Neutral antisite Al on the Ga sublattice (AlGa) (site 4 of 4) in AlGa₃Sb₄ in Cm (32-atom cell) was studied in DFT-PBEsol, where its average displacement of first-nearest-neighbor atoms away from the defect site equals 0.013 Å and its maximum host-atom displacement equals 0.015 Å.

Within DFT-PBEsol, the neutral Sn vacancy (VSn) in rutile O₂Sn in P4₂/mnm (under +2% of biaxial strain in the (001) plane, 24-atom cell) is found to have an average displacement of first-nearest-neighbor atoms away from the defect site of 0.106 Å and a maximum host-atom displacement of 0.122 Å.

Within DFT-PBEsol, the neutral Hf vacancy (VHf) in CHfN₂Ti₂ in I4mm (30-atom cell) is found to have an average displacement of first-nearest-neighbor atoms away from the defect site of 0.085 Å and a maximum host-atom displacement of 0.129 Å.

Within DFT-r2SCAN, the neutral Al vacancy (VAl) in AlInO₆Sc₂ in R3 (40-atom cell) is found to have an average displacement of first-nearest-neighbor atoms away from the defect site of 0.264 Å and a maximum host-atom displacement of 0.363 Å.

Neutral antisite Ti on the Mg sublattice (TiMg) (4-fold site) in HfMg₄O₈Ti in C2/m (28-atom cell) was studied in DFT-r2SCAN, where its average displacement of first-nearest-neighbor atoms away from the defect site equals -0.141 Å and its maximum host-atom displacement equals 0.171 Å.

The neutral Zr vacancy (VZr) (next to 6 Se) in S₂Se₄Zr₃ in P3̄m1 (36-atom cell) was studied in r2SCAN+D3(BJ), where its average displacement of first-nearest-neighbor atoms away from the defect site equals -0.066 Å and its maximum host-atom displacement equals 0.071 Å.

The neutral Ga vacancy (VGa) in Al₃As₃BiGa in R3m (32-atom cell) was studied in DFT-r2SCAN, where its average displacement of first-nearest-neighbor atoms away from the defect site equals -0.126 Å and its maximum host-atom displacement equals 0.219 Å.

Within DFT-PBEsol, a neutral C vacancy in Ti3CN2 in P-3m1 (48-atom cell) is found to have an average displacement of first-nearest-neighbor atoms away from the defect site of 0.072 Å and a maximum host-atom displacement of 0.075 Å.